Calculations on hexagonal VSSe (P6_3mc) with r²SCAN yield a net magnetic moment μ of 0.31 μB per atom.

With r²SCAN, we obtain for tetragonal MoCrO5 (P4/n) a net magnetic moment μ of 0.29 μB per atom.

With PBE+U, we obtain for orthorhombic VAgRb2O4 (Cmc2_1) a net magnetic moment μ of 0.00 μB per atom.

Calculations on tetragonal lanthanum orthovanadate with r²SCAN yield a net magnetic moment μ of 0.00 μB per atom.

With SCAN, we obtain for tetragonal VPbO3 (P4mm) (+2.25% biaxial strain parallel to (001)) a net magnetic moment μ of 0.00 μB per atom.

Calculations on a sheet of CoNiO4 (-2% uniaxial strain along a shortest lattice vector) with WC yield a net magnetic moment μ of 0.16 μB per atom.

Calculations on orthorhombic CuCo2Ru (Imm2) with LDA yield a net magnetic moment μ of 0.66 μB per atom.

Calculations on rhombohedral NiCrLa2O6 (R-3) with PBE+U yield a net magnetic moment μ of 0.00 μB per atom.

Experiment gives unstrained LaTiO3 (phase not stated) a saturation moment per atom of 0.0014 μB (4.2 K, weak ferromagnet). With GGA-PBEsol, we obtain for trigonal lanthanum titanium trioxide (P3m1) (constrained to the LaLuO3 lattice) a net magnetic moment μ of 0.20 μB per atom.

With r²SCAN+rVV10, we obtain for tetragonal AuNi (P4/mmm) ((100)-layered antiferromagnetic order) a net magnetic moment μ of 0.00 μB per atom.

With LDA, we obtain for rhombohedral Cu3NiPt (R3m) (+3% biaxial strain parallel to (0001)) a net magnetic moment μ of 0.07 μB per atom.

Calculations on hexagonal NiPd (P-6m2) with LDA (VWN) yield a net magnetic moment μ of 0.52 μB per atom.

With PW91, we obtain for tetragonal CoPtFe6 (P4/mmm) (+3% biaxial strain parallel to (110)) a net magnetic moment μ of 2.26 μB per atom.

Calculations on monoclinic TaV2TiO8 (Pm) with revTPSS yield a net magnetic moment μ of 0.25 μB per atom.

With rev-vdW-DF2, we obtain for CrSe2 (P-3m1) (+1.5% biaxial strain in the (0001) plane) a net magnetic moment μ of 0.74 μB per atom.

Calculations on CaCoCl5 (C2/c) with GGA-PBE yield a net magnetic moment μ of 0.11 μB per atom.

With PBE+U, we obtain for GdYNi2P8 (I4/mmm) a net magnetic moment μ of 0.62 μB per atom.

Calculations on cubic VNdO3 (Pm-3m) with GGA-PBEsol yield a net magnetic moment μ of 0.71 μB per atom.

Calculations on Sr2NiCoO6 (P4/mmm) (-1.2% biaxial strain in the (100) plane) with GGA-PBE yield a net magnetic moment μ of 0.39 μB per atom.

With GGA-PBEsol, we obtain for rhombohedral NiCo2Fe2 (R3m) (under uniaxial strain of +1.5% in the [11-20] direction, other dimensions fixed) a net magnetic moment μ of 1.76 μB per atom.

Calculations on orthorhombic VNbTi2O8 (Immm) with GGA-PBEsol yield a net magnetic moment μ of 0.17 μB per atom.

Calculations on HgMnGaF6 (P321) with PBE+U yield a net magnetic moment μ of 0.54 μB per atom.

With r²SCAN, we obtain for tetragonal Ru2HoGe2 (I4/mmm) a net magnetic moment μ of 0.73 μB per atom.

With GGA-PBEsol, we obtain for orthorhombic NiPd3FeMn3 (Imm2) (remark: not the ground state) a net magnetic moment μ of 2.01 μB per atom.